elemental silicon, Hᵢ–Sn_Si center, μ_tot(q = +1) = 0 μB, μ_tot(q = 0) = 1 μB, q = +1 in a metastable atomic configuration
functional: HSE06 + one-dimensional multiphonon theory
remark: one charge is never the lowest (negative U); such values missed their lab check badly, and real capture can be far faster
hole capture cross-section σ_p at room temperature via direct multiphonon emission, defect charge q = 0 before capture: 3.3e-14 cm²
hole capture cross-section σ_p at 150 K via direct multiphonon emission, defect charge q = 0 before capture: 6.4e-14 cm²
hole capture cross-section σ_p at 450 K via direct multiphonon emission, defect charge q = 0 before capture: 2.3e-14 cm²
nonradiative hole capture coefficient at room temperature, direct multiphonon emission, for a centre initially in charge state 0: 5.2e-07 cm³/s
local Arrhenius activation energy of the cross-section for capturing a hole at charge 0, near 300 K: -0.03 eV

rhodium monosilicide in Pnma, No. 62, 0.2 atomic percent excess silicon
functional: r²SCAN + dilute-defect thermodynamics
remark: this method missed its lab check on diffusion in compounds; a lower path may exist
effective activation energy of Rh vacancy diffusion along the c axis at 300 °C (formation + migration): 4.05 eV
effective activation energy for diffusion along c via the Rh antisite-vacancy pair at 300 °C (formation + migration): 10.85 eV
effective activation energy for diffusion along c via the Si antisite-vacancy pair at 300 °C (formation + migration): 2.94 eV
effective diffusion activation energy parallel to c at 300 °C, divacancy mechanism, including formation and migration terms: 5.55 eV
Q_eff (Rh interstitial, ∥ c, 300 °C), formation plus migration: 6.80 eV

amorphous indium-gallium oxide (1:1 In:Ga), H atom (neighbours Ga at 1.68 Å (which has 4 O); nearest O at 2.47 and 2.66 Å) at an O vacancy holding two H (charge 0; as two H on metals; the missing O was bonded to 1 In and 2 Ga; nearest metals Ga at 1.8 Å, In at 2.1 Å, Ga at 2.9 Å, Ga at 3.0 Å and Ga at 3.3 Å)
functional: HSE06 on r²SCAN geometries
remark: such values missed their lab check, which had only other elements; a learned potential made the glass; includes a lasting rearrangement of the glass
²H quadrupolar coupling constant (C_Q): 0.049 MHz
electric-field-gradient (EFG) asymmetry η: 0.20

surface reaction C₂H₅_ads → CH₃CH_ads + H_ads on single-crystal Cu(111)
functional: rev-vdW-DF2
remark: not checked against measurements
reaction energy with each species adsorbed separately: 0.64 eV

amorphous SiO2 with 4.1 OH per nm², reaction O-[C8H11O2Si]* + HfCp(NMe2)3 → O-Hf(C5H5)(NMe2)2* + [C8H11O2Si]NMe2 (HfCp(NMe2)3 = (cyclopentadienyl)tris(dimethylamido)hafnium) at a full inhibitor layer of trimethoxy(phenyl)silane (bound by SiPh(OMe)3 + H* → SiC8H11O2* + CH4O; 2.1 per nm²), 1.45 nm² cell, gas at 10 Pa
functional: transition-state theory on r²SCAN+rVV10
remark: not checked against measurements; one patch of a glass that a learned potential made; the slab has a lower form; with estimated vibrations
common logarithm of the net per-site reaction rate in s⁻¹ at 150 °C, competition from other reactions ignored: -28.2
common logarithm of the net per-site reaction rate in s⁻¹ at 250 °C, competition from other reactions ignored: -24.1
common logarithm of the net per-site reaction rate in s⁻¹ at 350 °C, competition from other reactions ignored: -21.2

a free-standing (-111) film of 6 cation layers cut from monoclinic (P21/c) ZrO2, bare, doped with 1 Sr for Zr and 1 O vacancy per 44 Å² cell, dopants in the second cation layer
functional: r²SCAN on r²SCAN+rVV10 geometries
remark: the same calculation in r2SCAN+rVV10 missed its lab check
segregation energy from the film's middle (negative if favorable): -0.311 eV per Sr

amorphous InGaZnO4 (cooled at 270 K/ps), O atom (bonded to 1 In, 1 Ga and 1 Zn; 2.38 Å from the defect) at interstitial H (charge -1; as H on metal; nearest metals Ga at 1.6 Å, Ga at 2.2 Å, In at 2.2 Å, Ga at 2.8 Å and Zn at 3.0 Å)
functional: r²SCAN
remark: not checked against measurements; a learned potential made the glass; usually not the lowest form at this charge; without the cell's charged background, about 0.2 eV higher per unit of positive charge; with the core hole its sign may differ
initial-state oxygen 1s core-electron binding energy minus its mean value in the film without defects: 0.07 eV
initial-state contribution to the O 1s binding energy shift, referenced to the same atom with no defect present: 0.01 eV

β-Si3N4 in P63/m, interstitial Ti, charge +1, spin 3/2, about S6 symmetry, nucleus: N with 3 Si at 1.73 to 1.74 Å, 3.28 Å from the atom with the most spin, mean of 6 alike
functional: r²SCAN on HSE06 geometries
¹⁴N nuclear quadrupole coupling constant: -2.26 MHz
local spin population from Voronoi analysis: 0.028 electrons